Computed values

Ir(111), with a quarter layer of O in fcc hollows (2×2), band of the antisymmetric Ir-O stretch of O bonded to three Ir (8 modes per cell), 1.0 nm² cell / rev-vdW-DF2 (remark: not checked against measurements) / surface-normal component of the infrared intensity per cell: 0.0 km/mol
atomic F adsorbed on fluorinated α-Al2O3(0001), with 5.1 terminal F and 5.1 bridging F per nm², surface coverage 0.73 /nm² / rev-vdW-DF2//r2SCAN+rVV10 (remark: not checked against measurements; a bond of the surface opens) / adsorption energy, negative when adsorption is favourable: -1.65 eV / adsorption energy using one-half the total energy of free F₂ as the zero: -0.47 eV
a-SiO₂ slab with 4.1 surface OH per nm², tetrakis(dimethylamido)hafnium adsorbed on a full inhibitor layer of trimethoxy(propyl)silane (bound by Si(nPr)(OMe)3 + H* → SiC5H13O2* + CH4O; 2.8 per nm²), supercell area 1.45 nm², p_gas = 10 Pa / transition-state theory on optB88-vdW//r2SCAN+rVV10 (remark: not checked against measurements; one patch of a glass that a learned potential made; the slab has a lower form; with estimated vibrations) / log10 θeq of the intact molecule at 250 °C, neglecting reactions: -7.0
hydrogenated amorphous silicon carbon nitride (SiCN:H) with 39 at.% H (model composition Si₃₆N₂₂C₂₈H₅₄), reaction Si-C + NH3 → Si-NH2 + H-C of one molecule with one Si-C bond, one typical bond, r = 1.85 Å, θ(Si–C–X) = 104°/111°/116°, nearest neighbors of attacked Si: 1 N and 3 C, of leaving C: 1 H and 3 Si / r2SCAN+rVV10 (remark: the glass is a bond-switching model; other bonds change too) / ZPVE contribution to the reaction energy ΔEr (w.r.t. the gas-phase reactant and guest-free glass): 0.15 eV
*NH₂ + *O → *NH + *OH on the mixed Al/Co-terminated CoAl(110) surface / rev-vdW-DF2 (remark: this method missed its lab check; a lower minimum lies just before the saddle) / transition-state energy relative to the separately adsorbed reactants: 0.87 eV
4H-SiC, Hᵢ–O_C complex, 4H polytype, charge 0, spin 1/2, on the quasi-cubic site of C, about C1 symmetry, nucleus: Si with 4 C at 1.88 to 1.89 Å, 3.05 Å from the atom with the most spin / r2SCAN on HSE06 geometries (remark: this charge is never the stable one) / local spin population from Voronoi analysis: 0.011 electrons
adsorption of SiH₄ on bare hexagonal La₂O₃(0001), molecular adsorption, coverage 0.83 nm⁻² / r2SCAN+rVV10 / Bader net charge on the adsorbed molecule or its fragments: 0.05 e / VL shift upon adsorption: 0.79 eV
gas-phase dissociative electron attachment e⁻ + NHSiMe3 → SiMe3 + NH⁻, parent molecule: trimethylsilylaminyl radical / r2SCAN-D4//ωB97X-D3(BJ) (remark: not checked against measurements) / minimum energy thermochemically required for the reaction at 0 K: 3.54 eV
gaseous Y(hmds)3, hmds: bis(trimethylsilyl)amido / PBE0-D3(BJ) / Y-N bond length (central atom to ligand): 2.197 Å / IAO charge on the central Y: 1.27 e / central-atom Y charge from Bader charge analysis: 2.15 e
dissociative attachment process e + TiH₃(SH) → H + TiH₂(SH)⁻ in the gas phase / ωB97M-V//ωB97X-D3(BJ) (remark: not checked against measurements) / minimum energy thermochemically required for the reaction at 0 K: 0.72 eV
the gas-phase ion-pair formation e⁻ + TiCl3(NHtBu) → TiCl2(NHtBu)⁺ (rearranged) + Cl⁻ + e⁻ / PBE0-D3(BJ)//ωB97X-D3(BJ) (remark: not checked against measurements) / minimum energy thermochemically required for the reaction at 0 K: 7.89 eV
*CH₃CNCH₃ → *CH₃CNCH₂ + *H on the Ni/Si-terminated NiSi(111) facet / optB88-vdW//rev-vdW-DF2 (remark: not checked against measurements) / ΔrE for separately adsorbed species: 0.11 eV
an O vacancy in amorphous Ga-Zn oxide (Ga:Zn = 2:1), mean over sites / HSE06 + transition-state theory with r2SCAN prefactors (remark: a learned potential made the glass; not checked against measurements) / log₁₀ Γv (Γv in s⁻¹), minimum-barrier vacancy hop, charge +2, T = 100 °C: 2.4 / log₁₀ Γv (Γv in s⁻¹), minimum-barrier vacancy hop, charge +2, T = 250 °C: 5.5 / log₁₀ Γv (Γv in s⁻¹), minimum-barrier vacancy hop, charge +2, T = 400 °C: 7.3
α-AlF3(01-12) at its fivefold site, ligand transfer F* + HCOOH → HCOO* + HF, which hands HCOO to a top Al atom (originally bonded to 5 F), 1.92 nm² cell / r2SCAN+rVV10 (remark: not checked against measurements) / initial-state adsorption energy E_ads (negative values indicate binding): -2.17 eV / energy change of reaction, separated reactants to products after desorption: -1.12 eV / reaction energy with products still adsorbed, relative to the separated reactants: -2.13 eV / desorption energy (E_des) of the gas-phase product: 1.01 eV
InGaZnO₄ (space group P2/m), Vac_O–Al_Ga complex, ordered cation arrangement, at the O site with 2 Ga and 2 Zn nearest neighbours, mean distance 1.99 Å, net magnetization 1 μB in charge state +1 and 0 μB in charge state 0, metastable structure in charge state +1 / HISS + one-dimensional multiphonon theory with HSE06 coupling (remark: one charge is never the lowest (negative U); the pair isn't bound at some charges; near or past the s-wave limit, so it only shows fast capture; such values missed their lab check badly, and real capture can be far faster) / direct multiphonon electron capture cross-section at 300 K, charge state +1: 3.8e-12 cm²
interstitial O at the asymmetric 40.5° grain boundary (5 -14 3)/(-5 -13 6) (Σ23) in bcc Mo, site ranked 1 of 86 from the most stable by a learned potential, 0.66 solute atoms per nm² / DFT-r2SCAN / minimum O-Mo distance: 2.03 Å / oxygen solute charge by Bader partitioning: -1.24 e / Voronoi volume of the O solute: 11.2 Å³
single niobium atom on free-standing graphene with a divacancy whose 4 rim carbons each carry one H / rev-vdW-DF2 on r2SCAN+rVV10 geometries (remark: the same calculation in r2SCAN+rVV10 missed its lab check) / ETS (through-sheet penetration, free atom = 0): -2.46 eV / transition-state energy of through-layer migration, adatom on the pristine layer as reference: -1.00 eV
amorphous SiOC (9 at.% C, no H, modeled as Si₄₂C₁₀O₆₄), reaction Si-C + H2 → Si-H + H-C of one molecule with one Si-C bond, single typical site, bond length 1.89 Å, target Si coordination: 3 O and 1 C, leaving C coordination: 4 Si, angles to the bond at C: 107°, 114°, 117° / PBE0-D3(BJ) on r2SCAN+rVV10 geometries (remark: barely checked against measurements; the glass is a bond-switching model; other bonds change too; probably about 0.2 eV too low, to judge by coupled cluster on molecules) / TS energy (relative to the isolated molecule and bare glass): 3.10 eV / ETS − E(lowest state of the molecule beside the bond): 3.26 eV
Si (space group Fd3̄m), ordered alloy formed by replacing 1 out of every 8 Si atoms with As, neutral Si₇As supercell, space group P4̄3m, uniaxial tension along [111], all other stress components relaxed / DFT-r2SCAN / relative change in volume ΔV/V0 under 15% tensile strain: 9.6 % / relative change in volume ΔV/V0 under 17.5% tensile strain: 11.6 % / relative change in volume ΔV/V0 under 20% tensile strain: 13.6 % / relative change in volume ΔV/V0 under 22.5% tensile strain: 16.0 % / relative change in volume ΔV/V0 under 25% tensile strain: 18.3 %
CH₂CN* → CHCN* + H* on Co(0001) / RPBE//rev-vdW-DF2 (remark: not checked against measurements) / ΔrE for separately adsorbed species: 0.30 eV
antipolar orthorhombic (Pbca) Hf₀.₅Zr₀.₅O₂ doped with 3.12 cat.% Mg, charge-compensated by oxygen vacancies on 1.56% of the O sites, epitaxial constraint: polar phase (111), biaxial strain -3%, orientation of lowest energy for this phase, 1 SQS, Zr₁₆Hf₁₅MgO₆₃ / DFT-r2SCAN (remark: not checked against measurements) / smallest pseudocubic lattice constant: 4.981 Å / second-longest pseudocubic lattice parameter: 5.044 Å / long-axis lattice parameter of the pseudocubic cell: 5.189 Å
saddle point for the gas-phase Ta(CH₃)₃Cl₂ + Si₂H₆ → Ta(SiH₃)(CH₃)₃Cl + SiH₃Cl silylation reaction, on the singlet surface / ωB97X-D3(BJ) / length of the forming Si–Cl bond: 2.28 Å / BO_Mayer(Si–Cl) of the forming bond: 0.71
HfSi₂ (space group Cmcm), Hf_Si, Si 4c site with nearest-neighbor Si at 2.58 Å / PBEsol + defect scattering theory (remark: not checked against measurements) / Δρ0,avg/c in the dilute limit: 85.8 μΩ cm per at.%
NiSi₂ (space group Fm3̄m) / RPBE on rescaled r2SCAN geometries (remark: not checked against measurements) / area-normalized bulk ballistic conductance G_bal/A along [110] at 300 K: 0.595 ×10¹⁵ S/m²